Relaxed structures from a DFT study of V on Nb's site at the 1/2⟨111⟩ edge dislocation in Nb (Im-3m)

They can include metastable forms and reference structures, such as a clean host or a free molecule. Learned potentials proposed many of the starting structures, and made any amorphous part.

The defect in the dipole's cell (Nb413V), relaxed in PBEsol with the first 233 atoms held:
414
Lattice="32.6508 0 0 0.5205 27.8185 -2.6723 0 0 8.0168" pbc="T T T"
Nb 3.41 17.716 -1.375
Nb 6.192 17.789 -1.361
Nb 11.879 22.409 -1.353
Nb 14.924 26.809 -1.356
Nb 11.954 26.943 -1.353
Nb 9.033 27.004 -1.351
Nb 8.995 17.804 -1.336
Nb 11.789 17.762 -1.32
Nb 3.279 22.367 -1.34
Nb 6.155 22.422 -1.344
Nb 9.017 22.437 -1.348
Nb 32.827 26.71 -1.335
Nb 3.171 26.859 -1.346
Nb 6.121 26.969 -1.348
Nb 3.302 5.685 -0.053
Nb 6.39 5.885 -0.086
Nb 30.233 0.993 -0.014
Nb 0.581 1.146 -0.026
Nb 15.481 1.141 0.003
Nb 3.584 1.307 -0.032
Nb 12.477 1.31 0.004
Nb 6.557 1.438 -0.029
Nb 9.505 1.443 -0.002
Nb 21.5 5.403 -0.008
Nb 24.36 5.384 -0.013
Nb 27.224 5.407 -0.016
Nb 18.624 5.462 0.002
Nb 30.104 5.469 -0.021
Nb 0.351 5.561 -0.037
Nb 15.724 5.557 0.021
Nb 12.765 5.692 0.037
Nb 16.091 10.279 -0.03
Nb 32.67 10.267 0.012
Nb 2.693 10.448 0
Nb 13.425 10.468 -0.014
Nb 5.356 10.669 -0.003
Nb 10.761 10.688 -0.009
Nb 8.059 10.792 -0.005
Nb 2.559 15.285 -0.034
Nb 5.293 15.411 -0.029
Nb 10.831 15.423 0.014
Nb 8.061 15.461 -0.008
Nb 2.405 20.04 -0.023
Nb 5.227 20.105 -0.019
Nb 8.063 20.132 -0.009
Nb 10.899 20.116 -0.001
Nb 2.25 24.59 0.007
Nb 5.172 24.683 -0.001
Nb 8.065 24.728 -0.011
Nb 10.952 24.707 -0.021
Nb 9.659 5.895 0.06
Nb 4.67 8.166 1.25
Nb 7.227 8.385 1.241
Nb 20.5 3.145 1.339
Nb 23.394 3.094 1.328
Nb 26.281 3.11 1.319
Nb 17.57 3.249 1.349
Nb 29.187 3.184 1.31
Nb 32.135 3.3 1.299
Nb 2.482 3.455 1.286
Nb 5.515 3.633 1.29
Nb 8.533 3.694 1.328
Nb 20.587 7.726 1.312
Nb 23.418 7.691 1.316
Nb 26.255 7.699 1.328
Nb 29.085 7.746 1.334
Nb 17.778 7.8 1.318
Nb 31.895 7.833 1.331
Nb 15.009 7.916 1.344
Nb 2.006 7.959 1.305
Nb 1.711 12.812 1.332
Nb 4.395 12.996 1.317
Nb 12.624 12.958 1.338
Nb 7.131 13.103 1.322
Nb 9.905 13.091 1.343
Nb 4.333 17.747 1.3
Nb 7.125 17.8 1.319
Nb 9.928 17.796 1.343
Nb 4.239 22.39 1.33
Nb 7.11 22.431 1.327
Nb 9.97 22.432 1.323
Nb 1.178 26.762 1.334
Nb 4.16 26.903 1.324
Nb 12.938 26.906 1.319
Nb 7.095 26.991 1.324
Nb 10.002 26.994 1.32
Nb 14.587 3.4 1.363
Nb 11.556 3.588 1.361
Nb 12.324 8.103 1.392
Nb 9.76 8.363 1.449
Nb 1.583 1.199 2.643
Nb 4.579 1.356 2.639
Nb 7.54 1.46 2.65
Nb 31.067 5.497 2.647
Nb 1.327 5.598 2.631
Nb 4.307 5.744 2.611
Nb 7.445 5.911 2.619
Nb 3.465 15.334 2.638
Nb 6.213 15.436 2.649
Nb 3.344 20.066 2.65
Nb 11.918 24.685 2.648
Nb 31.23 1.042 2.654
Nb 16.484 1.085 2.673
Nb 13.477 1.254 2.675
Nb 10.491 1.409 2.674
Nb 19.585 5.438 2.669
Nb 22.454 5.392 2.662
Nb 25.314 5.388 2.658
Nb 28.182 5.424 2.655
Nb 16.697 5.521 2.687
Nb 13.761 5.641 2.702
Nb 10.708 5.841 2.738
Nb 30.86 10.171 2.688
Nb 0.913 10.322 2.68
Nb 14.311 10.4 2.653
Nb 3.578 10.52 2.668
Nb 11.655 10.622 2.663
Nb 6.257 10.727 2.669
Nb 8.96 10.781 2.669
Nb 11.748 15.392 2.689
Nb 8.987 15.458 2.673
Nb 6.172 20.118 2.656
Nb 9.008 20.131 2.667
Nb 11.842 20.102 2.672
Nb 3.228 24.626 2.676
Nb 6.139 24.705 2.668
Nb 9.026 24.729 2.659
Nb 5.519 8.267 3.889
Nb 21.468 3.121 4.008
Nb 24.356 3.092 3.997
Nb 27.246 3.13 3.988
Nb 18.552 3.208 4.018
Nb 30.165 3.218 3.98
Nb 0.478 3.348 3.967
Nb 15.587 3.345 4.031
Nb 3.492 3.516 3.958
Nb 12.568 3.525 4.036
Nb 6.523 3.672 3.973
Nb 9.539 3.677 4.014
Nb 21.529 7.71 3.985
Nb 24.364 7.689 3.992
Nb 27.2 7.711 4.003
Nb 18.711 7.77 3.987
Nb 30.025 7.771 4.008
Nb 0.172 7.871 3.996
Nb 15.926 7.873 4.006
Nb 2.905 8.016 3.965
Nb 13.208 8.029 4.043
Nb 8.07 8.384 3.988
Nb 2.602 12.876 4
Nb 13.518 12.897 4.004
Nb 5.299 13.046 3.986
Nb 8.057 13.111 4.001
Nb 10.819 13.059 4.019
Nb 2.492 17.678 3.969
Nb 5.261 17.772 3.977
Nb 8.06 17.805 4
Nb 10.86 17.782 4.021
Nb 2.317 22.342 4.008
Nb 5.198 22.408 4.001
Nb 8.063 22.436 3.999
Nb 10.923 22.423 3.994
Nb 2.176 26.812 4.002
Nb 5.144 26.94 3.997
Nb 13.928 26.86 3.991
Nb 8.065 27.003 3.995
Nb 10.976 26.972 3.992
Nb 10.613 8.295 4.126
Nb 32.231 1.093 5.322
Nb 14.479 1.197 5.348
Nb 2.585 1.254 5.315
Nb 5.571 1.402 5.312
Nb 11.483 1.362 5.349
Nb 8.523 1.462 5.334
Nb 20.543 5.418 5.339
Nb 23.407 5.386 5.333
Nb 26.268 5.395 5.329
Nb 29.142 5.445 5.326
Nb 32.032 5.528 5.313
Nb 2.31 5.639 5.299
Nb 5.342 5.82 5.266
Nb 15.199 10.337 5.321
Nb 1.804 10.383 5.349
Nb 12.541 10.544 5.335
Nb 4.464 10.599 5.34
Nb 9.86 10.743 5.339
Nb 7.158 10.771 5.339
Nb 1.658 15.23 5.313
Nb 4.376 15.377 5.312
Nb 7.136 15.454 5.328
Nb 4.285 20.088 5.324
Nb 7.117 20.128 5.332
Nb 9.954 20.126 5.343
Nb 4.203 24.656 5.346
Nb 7.102 24.72 5.337
Nb 9.988 24.722 5.328
Nb 12.888 24.658 5.317
Nb 17.661 5.49 5.352
Nb 14.746 5.596 5.37
Nb 11.752 5.76 5.393
Nb 8.58 5.912 5.356
Nb 31.768 10.217 5.36
Nb 9.91 15.445 5.353
Nb 12.66 15.353 5.362
Nb 1.266 24.55 5.356
Nb 31.147 3.257 6.648
Nb 1.477 3.4 6.634
Nb 4.504 3.579 6.631
Nb 3.794 8.084 6.621
Nb 6.368 8.347 6.551
Nb 22.432 3.104 6.676
Nb 25.318 3.097 6.667
Nb 19.529 3.174 6.687
Nb 28.215 3.155 6.657
Nb 16.581 3.294 6.699
Nb 13.58 3.459 6.709
Nb 10.547 3.64 6.699
Nb 7.53 3.692 6.659
Nb 19.647 7.746 6.658
Nb 22.473 7.699 6.658
Nb 25.31 7.691 6.669
Nb 28.143 7.726 6.677
Nb 16.848 7.834 6.669
Nb 30.961 7.8 6.679
Nb 1.093 7.912 6.66
Nb 14.101 7.968 6.701
Nb 8.903 8.386 6.742
Nb 0.82 12.751 6.68
Nb 3.497 12.938 6.667
Nb 11.725 13.014 6.689
Nb 6.211 13.083 6.66
Nb 8.982 13.107 6.681
Nb 11.458 8.194 6.768
Nb 22.588 17.107 -1.366
Nb 25.273 17.055 -1.364
Nb 27.958 17.221 -1.361
Nb 19.91 17.31 -1.351
Nb 30.622 17.429 -1.368
Nb 0.666 17.589 -1.376
Nb 23.799 21.823 -1.421
Nb 20.665 22.08 -1.4
Nb 17.681 22.235 -1.386
Nb 14.763 22.343 -1.366
Nb 20.935 26.466 -1.355
Nb 17.935 26.639 -1.36
Nb 17.254 17.514 -1.337
Nb 14.55 17.662 -1.322
Nb 27.075 21.986 -1.286
Nb 30.109 22.162 -1.313
Nb 33.038 22.277 -1.328
Nb 23.886 26.349 -1.345
Nb 26.835 26.404 -1.327
Nb 29.821 26.55 -1.328
Nb 21.844 19.552 -0.144
Nb 19.246 19.817 -0.055
Nb 24.349 0.812 -0.007
Nb 21.44 0.852 -0.002
Nb 27.268 0.871 -0.01
Nb 18.485 0.974 -0.002
Nb 21.574 10.046 -0.039
Nb 24.373 10.017 -0.019
Nb 27.174 10.045 0.004
Nb 18.805 10.138 -0.041
Nb 29.945 10.132 0.014
Nb 24.381 14.713 -0.02
Nb 21.622 14.775 -0.037
Nb 27.136 14.773 -0.008
Nb 18.928 14.948 -0.015
Nb 29.834 14.935 -0.019
Nb 16.257 15.138 0.001
Nb 32.512 15.117 -0.028
Nb 13.567 15.308 0.016
Nb 24.36 19.417 -0.029
Nb 29.514 19.789 0.012
Nb 32.254 19.934 -0.013
Nb 16.516 19.967 -0.02
Nb 13.723 20.063 -0.003
Nb 22.877 24.128 -0.029
Nb 25.886 24.134 0.004
Nb 19.855 24.306 -0.044
Nb 28.92 24.288 0.026
Nb 16.835 24.49 -0.043
Nb 31.935 24.456 0.02
Nb 13.867 24.626 -0.031
Nb 26.9 19.545 0.086
Nb 20.691 12.44 1.295
Nb 23.452 12.367 1.307
Nb 26.227 12.381 1.329
Nb 28.976 12.477 1.341
Nb 17.976 12.589 1.303
Nb 31.682 12.634 1.339
Nb 15.299 12.771 1.319
Nb 23.478 17.039 1.315
Nb 26.169 17.1 1.318
Nb 20.793 17.223 1.319
Nb 28.848 17.292 1.315
Nb 18.14 17.447 1.334
Nb 31.517 17.486 1.303
Nb 1.573 17.636 1.296
Nb 15.458 17.616 1.348
Nb 24.963 21.9 1.338
Nb 21.716 21.987 1.267
Nb 18.668 22.192 1.292
Nb 1.352 22.31 1.339
Nb 15.73 22.311 1.302
Nb 12.84 22.392 1.316
Nb 21.924 26.415 1.319
Nb 24.868 26.352 1.333
Nb 27.83 26.452 1.347
Nb 18.937 26.58 1.313
Nb 30.825 26.605 1.343
Nb 15.928 26.753 1.314
Nb 12.716 17.736 1.354
Nb 28.108 22.06 1.368
Nb 31.091 22.205 1.352
Nb 22.506 10.03 2.638
Nb 19.723 10.1 2.63
Nb 16.988 10.228 2.638
Nb 22.536 14.739 2.638
Nb 19.821 14.884 2.649
Nb 30.725 14.997 2.65
Nb 0.755 15.176 2.642
Nb 22.684 19.442 2.559
Nb 20.135 19.743 2.609
Nb 17.438 19.923 2.65
Nb 20.87 24.232 2.635
Nb 17.832 24.433 2.626
Nb 14.847 24.587 2.637
Nb 22.413 0.831 2.669
Nb 25.318 0.819 2.664
Nb 19.476 0.926 2.669
Nb 28.25 0.905 2.661
Nb 25.308 10.02 2.662
Nb 28.102 10.067 2.681
Nb 25.306 14.722 2.661
Nb 28.04 14.821 2.661
Nb 17.147 15.076 2.67
Nb 14.468 15.256 2.685
Nb 27.75 19.645 2.736
Nb 30.418 19.849 2.681
Nb 0.53 19.972 2.656
Nb 14.657 20.035 2.669
Nb 23.89 24.11 2.659
Nb 26.898 24.178 2.689
Nb 29.928 24.35 2.698
Nb 32.927 24.505 2.687
Nb 25.185 19.459 2.76
Nb 22.831 21.858 3.945
Nb 21.608 12.408 3.969
Nb 24.377 12.362 3.987
Nb 27.146 12.407 4.006
Nb 18.876 12.535 3.971
Nb 29.882 12.525 4.014
Nb 16.19 12.71 3.986
Nb 32.575 12.694 4.009
Nb 21.685 17.148 4
Nb 24.364 17.054 4
Nb 27.065 17.162 3.987
Nb 19.029 17.383 4.004
Nb 29.731 17.369 3.985
Nb 32.413 17.541 3.974
Nb 16.359 17.568 4.018
Nb 13.633 17.701 4.026
Nb 19.666 22.137 3.958
Nb 29.117 22.119 4.039
Nb 32.065 22.243 4.023
Nb 16.696 22.274 3.967
Nb 13.799 22.369 3.984
Nb 22.911 26.371 3.992
Nb 25.852 26.375 4.013
Nb 19.942 26.516 3.987
Nb 28.824 26.502 4.019
Nb 16.933 26.694 3.986
Nb 31.827 26.659 4.013
Nb 26.07 21.95 4.053
Nb 23.382 0.817 5.34
Nb 26.29 0.842 5.336
Nb 20.461 0.883 5.343
Nb 29.239 0.947 5.333
Nb 17.487 1.026 5.345
Nb 23.439 10.021 5.318
Nb 26.242 10.029 5.342
Nb 20.646 10.07 5.303
Nb 17.893 10.181 5.306
Nb 23.457 14.72 5.317
Nb 26.224 14.74 5.335
Nb 20.719 14.826 5.315
Nb 28.937 14.879 5.33
Nb 18.039 15.016 5.336
Nb 31.617 15.059 5.32
V 23.522 19.343 5.262
Nb 21.087 19.662 5.252
Nb 18.375 19.879 5.307
Nb 31.323 19.895 5.341
Nb 1.464 20.008 5.323
Nb 15.593 20.005 5.335
Nb 12.784 20.085 5.344
Nb 24.883 24.107 5.344
Nb 21.883 24.167 5.306
Nb 18.84 24.372 5.294
Nb 15.835 24.541 5.306
Nb 29.026 10.097 5.357
Nb 15.365 15.2 5.351
Nb 25.959 19.497 5.433
Nb 28.59 19.731 5.375
Nb 27.907 24.23 5.373
Nb 30.935 24.406 5.37
Nb 22.528 12.382 6.646
Nb 19.781 12.486 6.641
Nb 25.302 12.368 6.668
Nb 28.063 12.438 6.684
Nb 17.082 12.649 6.653
Nb 30.784 12.578 6.685
Nb 14.41 12.834 6.67

The defect in the dipole's cell (Nb413V), relaxed in PBEsol with the first 233 atoms held:
414
Lattice="32.6508 0 0 0.5205 27.8185 -2.6723 0 0 8.0168" pbc="T T T"
Nb 3.41 17.716 -1.375
Nb 6.192 17.789 -1.361
Nb 11.954 26.943 -1.353
Nb 9.033 27.004 -1.351
Nb 8.995 17.804 -1.336
Nb 3.279 22.367 -1.34
Nb 6.155 22.422 -1.344
Nb 9.017 22.437 -1.348
Nb 32.827 26.71 -1.335
Nb 3.171 26.859 -1.346
Nb 6.121 26.969 -1.348
Nb 3.302 5.685 -0.053
Nb 6.39 5.885 -0.086
Nb 30.233 0.993 -0.014
Nb 0.581 1.146 -0.026
Nb 15.481 1.141 0.003
Nb 3.584 1.307 -0.032
Nb 12.477 1.31 0.004
Nb 6.557 1.438 -0.029
Nb 9.505 1.443 -0.002
Nb 21.5 5.403 -0.008
Nb 24.36 5.384 -0.013
Nb 27.224 5.407 -0.016
Nb 18.624 5.462 0.002
Nb 30.104 5.469 -0.021
Nb 0.351 5.561 -0.037
Nb 15.724 5.557 0.021
Nb 12.765 5.692 0.037
Nb 29.946 10.129 0.016
Nb 32.67 10.267 0.012
Nb 2.693 10.448 0
Nb 13.425 10.468 -0.014
Nb 5.356 10.669 -0.003
Nb 10.761 10.688 -0.009
Nb 8.059 10.792 -0.005
Nb 2.559 15.285 -0.034
Nb 5.293 15.411 -0.029
Nb 10.831 15.423 0.014
Nb 8.061 15.461 -0.008
Nb 2.405 20.04 -0.023
Nb 5.227 20.105 -0.019
Nb 8.063 20.132 -0.009
Nb 10.899 20.116 -0.001
Nb 2.25 24.59 0.007
Nb 5.172 24.683 -0.001
Nb 8.065 24.728 -0.011
Nb 10.952 24.707 -0.021
Nb 9.659 5.895 0.06
Nb 4.67 8.166 1.25
Nb 7.227 8.385 1.241
Nb 20.5 3.145 1.339
Nb 23.394 3.094 1.328
Nb 26.281 3.11 1.319
Nb 17.57 3.249 1.349
Nb 29.187 3.184 1.31
Nb 32.135 3.3 1.299
Nb 2.482 3.455 1.286
Nb 5.515 3.633 1.29
Nb 8.533 3.694 1.328
Nb 20.587 7.726 1.312
Nb 23.418 7.691 1.316
Nb 26.255 7.699 1.328
Nb 29.085 7.746 1.334
Nb 17.778 7.8 1.318
Nb 31.895 7.833 1.331
Nb 15.009 7.916 1.344
Nb 2.006 7.959 1.305
Nb 1.711 12.812 1.332
Nb 4.395 12.996 1.317
Nb 12.624 12.958 1.338
Nb 7.131 13.103 1.322
Nb 9.905 13.091 1.343
Nb 1.579 17.634 1.296
Nb 4.333 17.747 1.3
Nb 7.125 17.8 1.319
Nb 9.928 17.796 1.343
Nb 1.353 22.313 1.34
Nb 4.239 22.39 1.33
Nb 7.11 22.431 1.327
Nb 9.97 22.432 1.323
Nb 1.178 26.762 1.334
Nb 4.16 26.903 1.324
Nb 12.938 26.906 1.319
Nb 7.095 26.991 1.324
Nb 10.002 26.994 1.32
Nb 14.587 3.4 1.363
Nb 11.556 3.588 1.361
Nb 12.324 8.103 1.392
Nb 9.76 8.363 1.449
Nb 1.583 1.199 2.643
Nb 4.579 1.356 2.639
Nb 7.54 1.46 2.65
Nb 31.067 5.497 2.647
Nb 1.327 5.598 2.631
Nb 4.307 5.744 2.611
Nb 7.445 5.911 2.619
Nb 0.761 15.171 2.644
Nb 3.465 15.334 2.638
Nb 6.213 15.436 2.649
Nb 3.344 20.066 2.65
Nb 11.918 24.685 2.648
Nb 31.23 1.042 2.654
Nb 13.477 1.254 2.675
Nb 10.491 1.409 2.674
Nb 19.585 5.438 2.669
Nb 22.454 5.392 2.662
Nb 25.314 5.388 2.658
Nb 28.182 5.424 2.655
Nb 16.697 5.521 2.687
Nb 13.761 5.641 2.702
Nb 10.708 5.841 2.738
Nb 30.86 10.171 2.688
Nb 0.913 10.322 2.68
Nb 14.311 10.4 2.653
Nb 3.578 10.52 2.668
Nb 11.655 10.622 2.663
Nb 6.257 10.727 2.669
Nb 8.96 10.781 2.669
Nb 11.748 15.392 2.689
Nb 8.987 15.458 2.673
Nb 6.172 20.118 2.656
Nb 9.008 20.131 2.667
Nb 32.925 24.504 2.688
Nb 3.228 24.626 2.676
Nb 6.139 24.705 2.668
Nb 9.026 24.729 2.659
Nb 5.519 8.267 3.889
Nb 21.468 3.121 4.008
Nb 24.356 3.092 3.997
Nb 27.246 3.13 3.988
Nb 18.552 3.208 4.018
Nb 30.165 3.218 3.98
Nb 0.478 3.348 3.967
Nb 15.587 3.345 4.031
Nb 3.492 3.516 3.958
Nb 12.568 3.525 4.036
Nb 6.523 3.672 3.973
Nb 9.539 3.677 4.014
Nb 21.529 7.71 3.985
Nb 24.364 7.689 3.992
Nb 27.2 7.711 4.003
Nb 18.711 7.77 3.987
Nb 30.025 7.771 4.008
Nb 0.172 7.871 3.996
Nb 15.926 7.873 4.006
Nb 2.905 8.016 3.965
Nb 13.208 8.029 4.043
Nb 8.07 8.384 3.988
Nb 32.579 12.689 4.011
Nb 2.602 12.876 4
Nb 5.299 13.046 3.986
Nb 8.057 13.111 4.001
Nb 10.819 13.059 4.019
Nb 2.492 17.678 3.969
Nb 5.261 17.772 3.977
Nb 8.06 17.805 4
Nb 10.86 17.782 4.021
Nb 2.317 22.342 4.008
Nb 5.198 22.408 4.001
Nb 8.063 22.436 3.999
Nb 10.923 22.423 3.994
Nb 31.825 26.657 4.012
Nb 2.176 26.812 4.002
Nb 5.144 26.94 3.997
Nb 13.928 26.86 3.991
Nb 8.065 27.003 3.995
Nb 10.976 26.972 3.992
Nb 10.613 8.295 4.126
Nb 29.24 0.946 5.333
Nb 32.231 1.093 5.322
Nb 14.479 1.197 5.348
Nb 2.585 1.254 5.315
Nb 5.571 1.402 5.312
Nb 11.483 1.362 5.349
Nb 8.523 1.462 5.334
Nb 20.543 5.418 5.339
Nb 23.407 5.386 5.333
Nb 26.268 5.395 5.329
Nb 29.142 5.445 5.326
Nb 32.032 5.528 5.313
Nb 2.31 5.639 5.299
Nb 5.342 5.82 5.266
Nb 15.199 10.337 5.321
Nb 1.804 10.383 5.349
Nb 12.541 10.544 5.335
Nb 4.464 10.599 5.34
Nb 9.86 10.743 5.339
Nb 7.158 10.771 5.339
Nb 1.658 15.23 5.313
Nb 4.376 15.377 5.312
Nb 7.136 15.454 5.328
Nb 1.47 20.009 5.324
Nb 4.285 20.088 5.324
Nb 7.117 20.128 5.332
Nb 9.954 20.126 5.343
Nb 4.203 24.656 5.346
Nb 7.102 24.72 5.337
Nb 9.988 24.722 5.328
Nb 17.661 5.49 5.352
Nb 14.746 5.596 5.37
Nb 11.752 5.76 5.393
Nb 8.58 5.912 5.356
Nb 31.768 10.217 5.36
Nb 9.91 15.445 5.353
Nb 1.266 24.55 5.356
Nb 31.147 3.257 6.648
Nb 1.477 3.4 6.634
Nb 4.504 3.579 6.631
Nb 3.794 8.084 6.621
Nb 6.368 8.347 6.551
Nb 22.432 3.104 6.676
Nb 25.318 3.097 6.667
Nb 19.529 3.174 6.687
Nb 28.215 3.155 6.657
Nb 16.581 3.294 6.699
Nb 13.58 3.459 6.709
Nb 10.547 3.64 6.699
Nb 7.53 3.692 6.659
Nb 19.647 7.746 6.658
Nb 22.473 7.699 6.658
Nb 25.31 7.691 6.669
Nb 28.143 7.726 6.677
Nb 16.848 7.834 6.669
Nb 30.961 7.8 6.679
Nb 1.093 7.912 6.66
Nb 14.101 7.968 6.701
Nb 8.903 8.386 6.742
Nb 0.82 12.751 6.68
Nb 3.497 12.938 6.667
Nb 11.725 13.014 6.689
Nb 6.211 13.083 6.66
Nb 8.982 13.107 6.681
Nb 11.458 8.194 6.768
Nb 22.577 17.081 -1.359
Nb 27.958 17.221 -1.352
Nb 19.9 17.291 -1.359
Nb 30.624 17.427 -1.363
Nb 0.665 17.589 -1.375
Nb 23.852 21.905 -1.381
Nb 20.695 22.058 -1.404
Nb 17.693 22.236 -1.384
Nb 14.769 22.344 -1.369
Nb 11.883 22.411 -1.354
Nb 20.934 26.462 -1.355
Nb 17.939 26.635 -1.359
Nb 14.931 26.806 -1.356
Nb 25.265 17.063 -1.348
Nb 17.243 17.505 -1.339
Nb 14.548 17.662 -1.324
Nb 11.79 17.764 -1.32
Nb 27.083 21.992 -1.277
Nb 30.111 22.163 -1.311
Nb 33.039 22.276 -1.326
Nb 23.887 26.354 -1.344
Nb 26.841 26.413 -1.323
Nb 29.826 26.553 -1.327
Nb 21.813 19.506 -0.123
Nb 19.237 19.807 -0.058
Nb 24.347 0.813 -0.006
Nb 21.438 0.855 -0.001
Nb 27.269 0.871 -0.009
Nb 18.485 0.972 -0.001
Nb 21.576 10.047 -0.04
Nb 24.375 10.018 -0.02
Nb 27.174 10.045 0.004
Nb 18.807 10.136 -0.043
Nb 16.091 10.279 -0.03
Nb 24.383 14.719 -0.02
Nb 21.623 14.774 -0.039
Nb 27.136 14.776 -0.007
Nb 18.923 14.941 -0.022
Nb 29.833 14.937 -0.017
Nb 16.252 15.135 -0.001
Nb 32.511 15.116 -0.026
Nb 13.565 15.307 0.015
Nb 24.326 19.468 0.033
Nb 29.514 19.792 0.024
Nb 32.252 19.932 -0.009
Nb 16.515 19.965 -0.021
Nb 13.722 20.066 -0.004
Nb 22.891 24.133 -0.024
Nb 25.897 24.145 0.013
Nb 19.866 24.291 -0.043
Nb 28.924 24.293 0.029
Nb 16.841 24.486 -0.045
Nb 31.934 24.456 0.021
Nb 13.869 24.626 -0.033
Nb 26.887 19.553 0.105
Nb 20.694 12.441 1.292
Nb 23.454 12.369 1.305
Nb 26.226 12.385 1.328
Nb 28.975 12.479 1.342
Nb 17.976 12.587 1.3
Nb 31.681 12.634 1.339
Nb 15.298 12.77 1.318
Nb 23.46 17.071 1.325
Nb 26.16 17.11 1.32
Nb 20.789 17.211 1.322
Nb 28.841 17.301 1.32
Nb 18.134 17.443 1.329
Nb 31.517 17.486 1.307
Nb 15.453 17.618 1.346
Nb 21.786 21.92 1.254
Nb 18.683 22.184 1.285
Nb 15.73 22.31 1.297
Nb 12.84 22.394 1.314
Nb 21.926 26.405 1.319
Nb 24.871 26.357 1.339
Nb 27.832 26.458 1.35
Nb 18.944 26.57 1.316
Nb 30.827 26.607 1.343
Nb 15.933 26.749 1.315
Nb 12.713 17.737 1.353
Nb 25.033 21.919 1.371
Nb 28.121 22.066 1.379
Nb 31.091 22.204 1.358
V 22.644 19.395 2.538
Nb 22.507 10.031 2.638
Nb 19.724 10.099 2.629
Nb 16.989 10.227 2.636
Nb 22.536 14.741 2.637
Nb 19.819 14.88 2.643
Nb 20.192 19.729 2.59
Nb 17.455 19.926 2.636
Nb 20.884 24.217 2.627
Nb 17.843 24.426 2.622
Nb 14.852 24.585 2.636
Nb 22.411 0.83 2.671
Nb 25.317 0.824 2.666
Nb 19.477 0.922 2.672
Nb 28.251 0.906 2.663
Nb 16.488 1.08 2.675
Nb 25.309 10.021 2.661
Nb 28.102 10.068 2.681
Nb 25.305 14.726 2.657
Nb 28.039 14.825 2.663
Nb 30.725 14.999 2.651
Nb 17.145 15.075 2.665
Nb 14.466 15.256 2.683
Nb 25.088 19.461 2.749
Nb 27.702 19.658 2.734
Nb 30.404 19.847 2.682
Nb 0.529 19.972 2.655
Nb 14.659 20.039 2.665
Nb 11.843 20.105 2.671
Nb 23.892 24.113 2.664
Nb 26.905 24.183 2.701
Nb 29.933 24.352 2.703
Nb 22.788 21.851 3.881
Nb 19.68 22.133 3.941
Nb 21.609 12.408 3.967
Nb 24.378 12.365 3.986
Nb 27.147 12.408 4.007
Nb 18.876 12.532 3.968
Nb 29.882 12.526 4.015
Nb 16.189 12.708 3.984
Nb 13.518 12.897 4.003
Nb 24.368 17.042 3.982
Nb 21.683 17.161 3.975
Nb 27.063 17.159 3.986
Nb 19.019 17.375 3.991
Nb 29.73 17.367 3.984
Nb 32.414 17.539 3.973
Nb 16.354 17.567 4.009
Nb 13.633 17.703 4.023
Nb 29.12 22.119 4.042
Nb 32.069 22.241 4.025
Nb 16.71 22.275 3.958
Nb 13.803 22.371 3.981
Nb 22.905 26.371 3.996
Nb 25.852 26.376 4.019
Nb 19.942 26.515 3.99
Nb 28.825 26.502 4.02
Nb 16.936 26.693 3.986
Nb 26.044 21.929 4.079
Nb 23.509 19.428 5.247
Nb 20.982 19.636 5.217
Nb 23.379 0.815 5.341
Nb 26.291 0.845 5.336
Nb 20.46 0.882 5.344
Nb 17.489 1.024 5.346
Nb 23.44 10.021 5.317
Nb 26.243 10.03 5.341
Nb 20.647 10.069 5.302
Nb 17.893 10.179 5.305
Nb 23.457 14.724 5.316
Nb 26.224 14.741 5.336
Nb 20.716 14.82 5.307
Nb 28.938 14.878 5.33
Nb 18.034 15.008 5.331
Nb 31.619 15.057 5.32
Nb 15.361 15.196 5.349
Nb 18.345 19.872 5.292
Nb 31.331 19.892 5.343
Nb 15.59 20.006 5.327
Nb 12.785 20.087 5.341
Nb 24.888 24.122 5.343
Nb 21.88 24.169 5.305
Nb 18.853 24.366 5.295
Nb 15.846 24.539 5.303
Nb 12.893 24.659 5.316
Nb 29.026 10.096 5.357
Nb 12.66 15.354 5.361
Nb 28.619 19.726 5.379
Nb 27.914 24.233 5.375
Nb 30.939 24.405 5.371
Nb 26.041 19.473 5.459
Nb 22.531 12.383 6.643
Nb 19.781 12.481 6.637
Nb 25.304 12.368 6.666
Nb 28.064 12.438 6.684
Nb 17.08 12.645 6.65
Nb 30.784 12.577 6.686
Nb 14.408 12.833 6.668
